Simulation summary

We ran r2SCAN on tetragonal O8Si2TaY [I-4m2] and found that its mh* (harmonic average over directions) is 2.505 m₀.

We ran r2SCAN+D4 on monoclinic CdHgS3SeZn2 [Pm] and found that its mh* (harmonic average over directions) is 0.322 m₀ and its formation energy referenced to the Pm phases of Cd3HgS3Se and Zn3HgS3Se is -6.000 meV/atom.

When FrK3I4 [Cmmm] is calculated with PBEsol, the mh* (harmonic average over directions) is 1.077 m₀, the polycrystalline shear modulus in the Voigt-Reuss-Hill approximation is 5.39 GPa, the polycrystalline Young's modulus (Hill) is 13.96 GPa, the Poisson's ratio (Hill) is 0.296 and the polycrystalline P-wave velocity is 2.231 km/s.

We ran r2SCAN on trigonal AlCaGeH [P3m1] and found that its mh* (harmonic average over directions) is 0.391 m₀.

We ran LMBJ on tetragonal Ga5PSb4 [I-4] and found that its mh* (harmonic average over directions) is 0.150 m₀.

We ran LDA on orthorhombic CdHf2MgO6 [Amm2] and found that its mh* (harmonic average over directions) is 0.832 m₀.

We ran M11-L on orthorhombic AsB4P2Sb [Amm2] and found that its mh* (harmonic average over directions) is 0.263 m₀.

We ran PBEsol on orthorhombic Ge2PbS6 [Fdd2] and found that its mh* (harmonic average over directions) is 1.019 m₀.